First-principles data

With r2SCAN+rVV10, we obtain for BaSrMg2Se4 (#8) a density of 4.36 g/cm³ and a cohesive energy of 4.21 eV/atom.
Calculations on Ba2Al2GeSi (#187) with r2SCAN meta-GGA yield a density of 4.23 g/cm³, an energy above competing phases of -2 meV/atom, a cohesive energy of 3.83 eV/atom and a states at Fermi level of 0.45 per eV per atom.
With r2SCAN meta-GGA, we obtain for Na4Al3Ge3O12Cl sodalite a density of 2.79 g/cm³, an energy above competing phases of -12 meV/atom and a cohesive energy of 5.12 eV/atom.
With r2SCAN meta-GGA, we obtain for As2P2S4 (P21/c) a density of 2.64 g/cm³, an energy above competing phases of 43 meV/atom and a cohesive energy of 3.19 eV/atom.
With r2SCAN+rVV10, we obtain for K2Sn2Si2O7 (#164) a density of 4.03 g/cm³, an energy above competing phases of -51 meV/atom and a cohesive energy of 5.40 eV/atom.
Calculations on GdNi3B2 (#191) with r2SCAN meta-GGA yield a density of 8.82 g/cm³, an energy above competing phases of 80 meV/atom, a cohesive energy of 5.48 eV/atom and a states at Fermi level of 0.56 per eV per atom.
Calculations on Rh2Th3B2N3 (#139) with r2SCAN meta-GGA yield a density of 11.10 g/cm³, an energy above competing phases of 26 meV/atom, a cohesive energy of 6.88 eV/atom and a states at Fermi level of 0.39 per eV per atom.
Calculations on MgPdZn2 (#216) with r2SCAN meta-GGA yield a density of 7.27 g/cm³, a cohesive energy of 2.56 eV/atom and a states at Fermi level of 0.267 per eV per atom.
With r2SCAN+rVV10, we obtain for cubic cesium lithium molybdate a density of 3.40 g/cm³, an energy above competing phases of 11 meV/atom and a cohesive energy of 5.15 eV/atom.
Calculations on BaGaH5 (#216) with r2SCAN meta-GGA yield a density of 4.11 g/cm³ and a cohesive energy of 2.69 eV/atom.
Calculations on BaPd2In2 (#129) with DFT (PBEsol) yield a density of 8.02 g/cm³ and a states at Fermi level of 0.60 per eV per atom.
With optB86b-vdW, we obtain for MgGa2As2S4 (P-3m1) a density of 3.71 g/cm³ and an energy above competing phases of 20 meV/atom.